HSEsol run on Sr₂Rh₄NiSb₃ (No. 115), neutral Sr vacancy defect, supercell size: 30 atoms (remark: doubtful) finished: total spin moment per cell = 3.392 μB
HSE12 run on (010)-oriented Cd₃S₂Se surface (No. 43), 18.8-Å-thick slab finished: EA = 4.2 eV
r²SCAN+D3(BJ)-ATM run on (100)-oriented Fr₂TaOCl₅ surface (No. 107), 3.5-Å-thick slab finished: calculated bandgap = 3.2 eV
DFT-PBEsol run on (100)-oriented KInTe₂ surface (No. 140), 17.1-Å-thick slab finished: calculated minimum vertical band gap = 1.238 eV